Within time-dependent LDA, rhombohedral RaSiCl6 (R-3m, #166) is found to have a main peak position of the TDDFT energy-loss function of 22.8 eV.
rhombohedral In2Sn17 (R3, #146) was studied in r2SCAN+rVV10, where its total magnetic moment per atom equals 0.00 μB per atom.
rhombohedral KNaTeO3 (R3, #146) (wavelength: 1064) was studied in at 1064 nm, r2SCAN carried to HSE06's gap by Miller's rule, where its effective NLO coefficient at 1064 nm for optimised phase-matching angles equals 2.85 pm/V, its phase-matched figure of merit d_eff²/n³ at 1064 nm equals 1.794 pm²/V², its Kurtz–Perry effective NLO coefficient dKP at a fundamental wavelength of 1064 nm equals 2.67 pm/V and its largest nonlinear optical coefficient d at 1064 nm with all waves polarised in the same direction equals 3.78 pm/V.
Within r²SCAN, tetragonal BaCN2 (remark: with a line 84% as strong at 226 cm⁻¹) is found to have a frequency of the most intense Raman mode in the 120–400 cm⁻¹ range of 172 cm-1.
cubic CsNaPbF6 (F-43m, #216) was studied in r²SCAN, where its r2SCAN electronic dielectric constant equals 2.08.
Within r2SCAN+rVV10, SrAgI (P-3m1) is found to have a density ρ of 4.99 g cm⁻³, a decomposition energy ΔEd (compound minus competing phases) of 84 meV/atom, a cohesive energy (E_coh) of 3.21 eV atom⁻¹ and a density of states at the Fermi level of 0.28 per eV per atom.
Within r²SCAN, monoclinic AgRhS2 (C2/m, #12) is found to have a total magnetic moment per atom of 0.00 μB per atom.
Within a calculation of effective masses (r2SCAN on HSE06's structure, without spin-orbit coupling), Ba2LuBiO6 (R-3) is found to have a smallest principal effective mass of holes of 1.10 m₀, a highest hole effective mass in any crystal direction of 1.47 m₀, a splitting between the top two valence bands at the VBM of 0.09 eV, a closest approach in energy of the next band to the lowest conduction band in the vicinity of the CBM of 3.02 eV and a closest approach in energy of the top valence band to the next lower band around the VBM of 0.01 eV.